According to GGA-PBEsol, Co3CuNi4 in P2/m has a net magnetic moment μ of 0.9 μB per atom.
According to MS0, TiMnPdCd in Pmmm (+0.75% (010) biaxial strain) (remark: doubtful) has a calculated E<sub>g</sub> of 0.0 eV.
At the AM05 level, copper(I) oxide (Cu<sub>2</sub>O) in Fm-3m shows a density of electronic states g(E) within roughly 0.2 eV on either side of the Fermi level of 1.385 states/eV per atom and an average Fermi velocity of 1.120 10⁵ m/s.
At the r2SCAN+D3(BJ) level, CH<sub>4</sub>N<sub>2</sub>Te in Pnma shows a mean atomic volume of 14 Å3/atom.